DFT results

When Cs2MgPbSe4 in I-42m, no. 121 (cell parameters taken from Cs2MgPbTe4) is calculated with PBEsol+D3 (remark: without LO-TO splitting), the top zone-centre optical mode is 254 cm^-1.
We ran PET-OMat-S (machine-learned potential) on Li2Be2PBi in P4mm, no. 99 (remark: without LO-TO splitting) and found that its top zone-centre optical mode is 485 cm^-1.
When Mg7S2Se2Te3 in C2/m, no. 12 is calculated with GGA-PBEsol (remark: without LO-TO splitting), the top zone-centre optical mode is 298 cm^-1.
When Hf2SnS2Se4 in P3m1, no. 156 (ε_biax = +3% in the (0001) plane) is calculated with rVV10 (remark: without LO-TO splitting), the top zone-centre optical mode is 288 cm^-1.
When ZnLaPt in P4/nmm, no. 129 is calculated with GGA-PBEsol (remark: without LO-TO splitting), the top zone-centre optical mode is 172 cm^-1.
We ran PET-OMat-S (machine-learned potential) on CdAg2VS4 in I-4, no. 82 (remark: without LO-TO splitting) and found that its top zone-centre optical mode is 389 cm^-1.
When RuCuAl6 in Fm-3m, no. 225 is calculated with GGA-PBEsol (remark: without LO-TO splitting), the top zone-centre optical mode is 392 cm^-1.
We ran r²SCAN on BaSr5SSe3Te2 in Cm (-2.4% uniaxial strain along [100], other dimensions held) (remark: without LO-TO splitting) and found that its top zone-centre optical mode is 193 cm^-1.
When Cs3Rb2AuSb2 in R-3m, no. 166 is calculated with SevenNet-0+D3(BJ) (machine-learned potential) (remark: without LO-TO splitting), the top zone-centre optical mode is 161 cm^-1.
When Ca2SnSe2S in Imm2, no. 44 is calculated with r²SCAN (remark: without LO-TO splitting), the top zone-centre optical mode is 213 cm^-1.
When HfZrNb2Ge2 in I4mm, no. 107 is calculated with r²SCAN (remark: without LO-TO splitting), the top zone-centre optical mode is 288 cm^-1.
When cubic calcium metasilicate perovskite (uniaxial strain ε = +2% along [001]) is calculated with r²SCAN (remark: without LO-TO splitting), the top zone-centre optical mode is 754 cm^-1.